Simulation summary

Crystal; Case; Theory; Remark; Result
amorphous WO3 with 4.1 OH/nm² (model of the native oxide on W); reaction O-H* + MoCp2H2 → O-MoH2(C5H5)* + CpH (MoCp2H2 = bis(cyclopentadienyl)dihydridomolybdenum), 1.46 nm² cell, gas at 10 Pa; transition-state theory on optB88-vdW//r2SCAN+rVV10; "r2SCAN+rVV10 missed its lab check on sticking probabilities; one patch of a glass that a learned potential made"; "common logarithm of the net per-site reaction rate in s⁻¹ at 150 °C, competition from other reactions ignored -2.1; common logarithm of the net per-site reaction rate in s⁻¹ at 250 °C, competition from other reactions ignored 1.2; common logarithm of the net per-site reaction rate in s⁻¹ at 350 °C, competition from other reactions ignored 1.7; common logarithm of the net per-site reaction rate in s⁻¹ at 450 °C, competition from other reactions ignored 1.9"
dried amorphous SiO2, with strained, exposed Si and 1.4 free OH per nm²; reaction Ru(tmm)(CO)3 → Ru(tmm)(CO)2* + CO (Ru(tmm)(CO)3 = tricarbonyl(trimethylenemethane)ruthenium), 1.45 nm² cell, gas at 10 Pa; transition-state theory on rev-vdW-DF2//r2SCAN+rVV10; "this method missed its lab check on sticking probabilities; a lower path may exist; one patch of a glass that a learned potential made; the slab has a lower form; with estimated vibrations"; "common logarithm of the net per-site reaction rate in s⁻¹ at 150 °C, competition from other reactions ignored -16.8; common logarithm of the net per-site reaction rate in s⁻¹ at 250 °C, competition from other reactions ignored -13.8; common logarithm of the net per-site reaction rate in s⁻¹ at 350 °C, competition from other reactions ignored -11.8; common logarithm of the net per-site reaction rate in s⁻¹ at 450 °C, competition from other reactions ignored -10.2"
a-HfO2 with a surface OH coverage of 6.7 per nm²; "reaction O-H* + Hf(NMe2)4 → O-Hf(NMe2)3* + HNMe2 (Hf(NMe2)4 = tetrakis(dimethylamido)hafnium) at a full inhibitor layer of chlorotrimethylsilane (bound by SiMe3Cl + H* → SiC3H9* + HCl; 2.5 per nm²), less one molecule per cell,, 1.19 nm² cell, gas at 10 Pa"; transition-state theory on optB88-vdW//r2SCAN+rVV10; "not checked against measurements; from a constrained structure, not a true saddle; one patch of a glass that a learned potential made; with estimated vibrations"; "common logarithm of the net per-site reaction rate in s⁻¹ at 150 °C, competition from other reactions ignored 4.1; common logarithm of the net per-site reaction rate in s⁻¹ at 250 °C, competition from other reactions ignored 3.9; common logarithm of the net per-site reaction rate in s⁻¹ at 350 °C, competition from other reactions ignored 2.9"
a-Si3N4 surface bearing 4.3 NH2 groups and 4.3 NH groups per nm²; "reaction C6H4N3* + H* → benzotriazole at a full inhibitor layer of benzotriazole (bound by benzotriazole + NH2* → C6H4N3* + NH3; 3.4 per nm²), 1.16 nm² cell"; transition-state theory on optB88-vdW//r2SCAN+rVV10; "r2SCAN+rVV10 missed its lab check on layers' densities and losses; its edge-sharing tetrahedra may be unusually reactive; one patch of a glass that a learned potential made; the loss may only thin the layer; the products lie above the transition state; the saddle may be that of another motion; the slab has a lower form"; "common logarithm of the net per-site reaction rate in s⁻¹ at 150 °C, competition from other reactions ignored -27.7; common logarithm of the net per-site reaction rate in s⁻¹ at 250 °C, competition from other reactions ignored -19.0; common logarithm of the net per-site reaction rate in s⁻¹ at 350 °C, competition from other reactions ignored -13.2; common logarithm of the net per-site reaction rate in s⁻¹ at 450 °C, competition from other reactions ignored -9.1"
a-Al2O3 with a surface OH coverage of 7.2 per nm²; reaction Si2H6 → SiH2(SiH3)* + H*, 1.11 nm² cell, gas at 10 Pa; transition-state theory on rev-vdW-DF2//r2SCAN+rVV10; "this method missed its lab check on sticking probabilities; a lower path may exist; a product has no bond to the surface, and might desorb; includes a surface proton's move; one patch of a glass that a learned potential made; the product can fall back, so it assumes a further step that takes 1 s; the saddle may be that of another motion; the slab has a lower form; with estimated vibrations"; "common logarithm of the net per-site reaction rate in s⁻¹ at 150 °C, competition from other reactions ignored -10.8; common logarithm of the net per-site reaction rate in s⁻¹ at 250 °C, competition from other reactions ignored -11.2; common logarithm of the net per-site reaction rate in s⁻¹ at 350 °C, competition from other reactions ignored -11.5; common logarithm of the net per-site reaction rate in s⁻¹ at 450 °C, competition from other reactions ignored -11.8"
bare Ru(0001) slab; "reaction [C4H7O]* + Ru(PhEt)(Et-chd) → [C4H7O]Ru(PhEt)* + Et-chd (Ru(PhEt)(Et-chd) = (1-ethyl-1,4-cyclohexadiene)(ethylbenzene)ruthenium) at a full inhibitor layer of butanal (bound by butanal → C4H7O* + ½ H2; 3.8 per nm²), 1.57 nm² cell, gas at 10 Pa"; transition-state theory on r2SCAN+rVV10; "not checked against measurements; from a constrained structure, not a true saddle; with estimated vibrations"; "common logarithm of the net per-site reaction rate in s⁻¹ at 150 °C, competition from other reactions ignored -15.3; common logarithm of the net per-site reaction rate in s⁻¹ at 250 °C, competition from other reactions ignored -12.5; common logarithm of the net per-site reaction rate in s⁻¹ at 350 °C, competition from other reactions ignored -10.5"
bare W(110) slab; "reaction triazole → C2H2N3* + H* (by C-H scission; triazole = 1,2,4-triazole), 1.13 nm² cell, gas at 10 Pa"; transition-state theory on rev-vdW-DF2//r2SCAN+rVV10; "this method missed its lab check on sticking probabilities; a higher saddle may lie on the way; an upper limit; no saddle was found"; "common logarithm of the net per-site reaction rate in s⁻¹ at 150 °C, competition from other reactions ignored 4.5; common logarithm of the net per-site reaction rate in s⁻¹ at 250 °C, competition from other reactions ignored 4.4; common logarithm of the net per-site reaction rate in s⁻¹ at 350 °C, competition from other reactions ignored 4.4; common logarithm of the net per-site reaction rate in s⁻¹ at 450 °C, competition from other reactions ignored 4.4"
O-covered TiN(111) (1 ML O in the sites the next N layer would occupy), 1/3 of the O carrying H; reaction O-H* + Ta(NMe2)5 → O-Ta(NMe2)4* + HNMe2 (Ta(NMe2)5 = pentakis(dimethylamido)tantalum), 0.93 nm² cell, gas at 10 Pa; transition-state theory on optB88-vdW//r2SCAN+rVV10; "r2SCAN+rVV10 missed its lab check on sticking probabilities; crowded by its periodic images; from a constrained structure, not a true saddle; with estimated vibrations"; "common logarithm of the net per-site reaction rate in s⁻¹ at 150 °C, competition from other reactions ignored -8.5; common logarithm of the net per-site reaction rate in s⁻¹ at 250 °C, competition from other reactions ignored -7.9; common logarithm of the net per-site reaction rate in s⁻¹ at 350 °C, competition from other reactions ignored -7.6; common logarithm of the net per-site reaction rate in s⁻¹ at 450 °C, competition from other reactions ignored -7.3"